First-principles data

4H-SiC, Cu dopant on a C site, 4H, C(k) site, neutral charge state, 3 unpaired electrons, defect concentration 1×10²⁰ cm⁻³, directionally averaged
functional: HSE06 (partly with r2SCAN force constants) + T-matrix and Boltzmann transport
remark: the same calculation in r2SCAN missed its lab check; leaves out scattering by the defect's spin or reorientation; from a small supercell, whose images affect the defect strongly
lattice thermal conductivity κL at 200 K: 276 W/(m K)
lattice thermal conductivity κL at 400 K: 133 W/(m K)
lattice thermal conductivity κL at 600 K: 93.4 W/(m K)